Simulation summary

With r²SCAN, we obtain for the (105) face of Ta2Sn [I4/mmm, tetragonal] a work function of 4.4 eV.
With r²SCAN, we obtain for Ba2PbO3 [P21/c] an energy of formation of -2.3 eV/atom.
Calculations on substitutional Pd on the Mg site in MgO with the study of a defect (r²SCAN, against HSE06's band edges) yield a defect's formation energy in mid-gap, under the growth that favours it of 1.43 eV.
Calculations on the (0001) face of Pd4Zn [R-3m, rhombohedral] with r²SCAN yield a surface energy of 1.4 J/m2.
With r²SCAN+rVV10, we obtain for the (010) surface of Sc5As4Se [Immm] a work function of 3.8 eV.
With r²SCAN, we obtain for Sc3MgRu2 [P4/mmm, tetragonal] a net moment of 0.0 μB/atom.
With r²SCAN, we obtain for the (010) surface of BaMg2Au3 [Cmcm] a surface energy of 0.7 J/m2.
Calculations on BaSnP [P4/nmm, tetragonal] with r²SCAN yield a bulk modulus of 38 GPa.
Calculations on Sc5Ge2Te2 [Cmce, orthorhombic] with r²SCAN (remark: the magnetic order is undecided) yield a largest atomic moment of 0.38 μB, a magnetisation of 0.12 T, a size of the spin polarisation at Fermi level of 13 % and a lead of parallel spins over the best other order of 3 meV per magnetic atom.
With r²SCAN, we obtain for SrMg [Pm-3m, cubic] a volume of 37 Å³/atom.
With r²SCAN, we obtain for Mg3Pd20P6 [Fm-3m, cubic] a shear modulus of 41 GPa and a Young's modulus of 114 GPa.
With r²SCAN, we obtain for an interstitial N atom in Gd2W4O15 [P21/c, monoclinic] a change of the cell's net moment with one N atom added of 1 μB.